Simulation summary

Formula	Case	Method	Remark	Result
amorphous Ga-Zn oxide (Ga:Zn = 2:1)	O atom (bonded to 3 Ga and 1 Zn; to 2 Ga and 1 Zn without the defect; 3.60 Å from the defect) at interstitial H (charge -1; as a hydroxyl; nearest metals Ga at 2.2 Å, Ga at 2.2 Å, Zn at 2.4 Å, Ga at 2.9 Å and Ga at 3.1 Å)	HSE06 on r2SCAN geometries	such values missed their lab check; a learned potential made the glass; metals trap two of the electrons; the sign means little, as η is near 1	quadrupole coupling C_Q of ¹⁷O 2.03 MHz
amorphous indium-zinc oxide (1:2 In:Zn)	O atom (bonded to 1 In and 3 Zn at 1.94 to 2.11 Å), pristine, quenched model 6	r2SCAN meta-GGA	such values missed their lab check; a learned potential made the glass	quadrupole coupling C_Q of ¹⁷O 1.67 MHz; field-gradient asymmetry η 0.69
amorphous Ga-Zn oxide (Ga:Zn = 5:1)	O atom (of a hydroxyl; neighbours Ga at 1.90 Å (which has 3 O), Ga at 1.97 Å (5 O); H at 0.968 Å; 0.97 Å from the defect) at interstitial H (charge -1; as a hydroxyl; nearest metals Ga at 2.4 Å, Ga at 2.5 Å, Zn at 2.8 Å, Ga at 2.9 Å and Ga at 3.0 Å)	LAK on r2SCAN geometries	such values missed their lab check; a learned potential made the glass; metals trap two of the electrons; includes a lasting rearrangement of the glass	quadrupole coupling C_Q of ¹⁷O -6.70 MHz; field-gradient asymmetry η 0.69
amorphous indium-gallium oxide (1:5 In:Ga)	O atom (bonded to 3 Ga; 3.85 Å from the defect) at interstitial H (charge -1; as a hydroxyl; nearest metals Ga at 2.5 Å, Ga at 2.5 Å, Ga at 2.6 Å, Ga at 2.6 Å and Ga at 3.0 Å)	r2SCAN meta-GGA	such values missed their lab check; a learned potential made the glass; metals trap two of the electrons, and in HSE06 such forms are almost never as stable as charge +1	quadrupole coupling C_Q of ¹⁷O 3.29 MHz; field-gradient asymmetry η 0.61
a-InGaZnO (In:Ga:Zn = 3:1:1)	O atom (bonded to 2 In and 1 Ga at 1.83 to 2.12 Å), pristine, quenched model 5	HSE06 on r2SCAN geometries	such values missed their lab check; a learned potential made the glass	quadrupole coupling C_Q of ¹⁷O 2.96 MHz
amorphous In-Ga-Zn oxide (In:Ga:Zn = 5:1:6)	O atom (bonded to 1 In, 1 Ga and 2 Zn at 1.88 to 2.27 Å), defect-free, quenched sample 6	r2SCAN meta-GGA	such values missed their lab check; a learned potential made the glass	quadrupole coupling C_Q of ¹⁷O -2.55 MHz; field-gradient asymmetry η 0.58
amorphous InGaZnO4 quenched at 3 K/ps	O atom (bonded to 1 In and 2 Zn; 3.75 Å from the defect) at interstitial H (charge +1; as a hydroxyl; nearest metals Ga at 2.5 Å, In at 2.7 Å, Ga at 2.9 Å, In at 3.1 Å and Zn at 3.1 Å)	HSE06 on r2SCAN geometries	such values missed their lab check; a learned potential made the glass	quadrupole coupling C_Q of ¹⁷O 4.64 MHz
amorphous indium-gallium oxide (1:1 In:Ga)	O atom (bonded to 2 In and 1 Ga; to 2 In and 2 Ga without the defect; 2.73 Å from the defect) at an O vacancy with one H 3.4 Å away (charge -1; as H on metal; the missing O was bonded to 3 In and 1 Ga; the metals nearest to the vacant site are In at 1.5 Å, In at 2.0 Å, Ga at 2.2 Å, In at 3.3 Å and Ga at 3.6 Å)	HSE06 on r2SCAN geometries	such values missed their lab check; a learned potential made the glass; metals trap two of the electrons, and in HSE06 such forms are almost never as stable as charge +1	quadrupole coupling C_Q of ¹⁷O 4.73 MHz
a-InGaZnO (In:Ga:Zn = 2:1:1)	O atom (bonded to 2 In and 2 Zn; 3.57 Å from the defect) at an O vacancy (charge +2; the missing O was bonded to 3 In and 1 Ga; nearest metals In at 2.2 Å, In at 2.3 Å, Ga at 2.4 Å, In at 2.5 Å and In at 3.3 Å)	r2SCAN meta-GGA	such values missed their lab check; a learned potential made the glass	quadrupole coupling C_Q of ¹⁷O 2.12 MHz; field-gradient asymmetry η 0.32
In2O3 in the amorphous state	O atom (bonded to 3 In; to 4 In without the defect; 3.35 Å from the defect) at an O vacancy holding one H (charge +1; as H on metal; the missing O was bonded to 4 In; nearest metals In at 2.3 Å, In at 2.4 Å, In at 2.5 Å, In at 2.6 Å and In at 3.5 Å)	r2SCAN meta-GGA	such values missed their lab check; a learned potential made the glass	quadrupole coupling C_Q of ¹⁷O 5.34 MHz; field-gradient asymmetry η 0.29
a-InGaZnO (In:Ga:Zn = 3:2:1)	O atom (bonded to 3 In and 1 Ga at 1.91 to 2.20 Å), pristine, quenched model 5	r2SCAN meta-GGA	such values missed their lab check; a learned potential made the glass	quadrupole coupling C_Q of ¹⁷O -2.48 MHz; field-gradient asymmetry η 0.56
amorphous indium-zinc oxide (2:1 In:Zn)	O atom (bonded to 2 In and 2 Zn; 3.98 Å from the defect) at interstitial H (charge +1; as a hydroxyl; nearest metals Zn at 2.4 Å, Zn at 2.5 Å, Zn at 2.5 Å, In at 2.8 Å and Zn at 2.9 Å)	HSE06 on r2SCAN geometries	such values missed their lab check; a learned potential made the glass	quadrupole coupling C_Q of ¹⁷O 2.17 MHz
a-InGaZnO (In:Ga:Zn = 1:3:6)	O atom (neighbours Ga at 1.87 Å (which has 4 O), Zn at 1.99 Å (4 O), Zn at 2.02 Å (4 O), Zn at 2.26 Å (3 O); 3.45 Å from the defect) at an O vacancy (charge 0; the missing O was bonded to 4 Zn; nearest metals Zn at 1.6 Å, Zn at 1.8 Å, Zn at 1.8 Å, Zn at 2.9 Å and Zn at 3.1 Å)	r2SCAN meta-GGA	such values missed their lab check; a learned potential made the glass; the sign means little, as η is near 1	quadrupole coupling C_Q of ¹⁷O 1.64 MHz; field-gradient asymmetry η 0.93
amorphous indium-gallium oxide (2:1 In:Ga)	O atom (bonded to 3 In and 1 Ga; 2.40 Å from the defect) at interstitial H (charge -1; as a hydroxyl; nearest metals In at 2.5 Å, In at 2.6 Å, In at 2.7 Å, Ga at 2.8 Å and Ga at 3.1 Å)	LAK on r2SCAN geometries	such values missed their lab check; a learned potential made the glass; metals trap two of the electrons, and in HSE06 such forms are almost never as stable as charge +1; includes a lasting rearrangement of the glass	quadrupole coupling C_Q of ¹⁷O -2.27 MHz
a-InGaZnO (In:Ga:Zn = 2:1:3)	O atom (bonded to 1 In, 1 Ga and 2 Zn; 2.24 Å from the defect) at interstitial H (charge -1; as H on metal; nearest metals Zn at 1.6 Å, In at 1.9 Å, Zn at 2.4 Å, Zn at 2.5 Å and Ga at 2.9 Å)	LAK on r2SCAN geometries	such values missed their lab check; a learned potential made the glass; usually not the lowest form at this charge	quadrupole coupling C_Q of ¹⁷O 1.35 MHz
amorphous Ga-Zn oxide (Ga:Zn = 1:2)	O atom (bonded to 1 Ga and 3 Zn; 3.35 Å from the defect) at interstitial H (charge -1; as a hydroxyl; nearest metals Zn at 2.4 Å, Zn at 2.4 Å, Zn at 2.4 Å, Zn at 2.7 Å and Ga at 2.9 Å)	HSE06 on r2SCAN geometries	such values missed their lab check; a learned potential made the glass; it may ionize in a larger cell; metals trap two of the electrons, and in HSE06 such forms are almost never as stable as charge +1; includes a lasting rearrangement of the glass	quadrupole coupling C_Q of ¹⁷O -2.54 MHz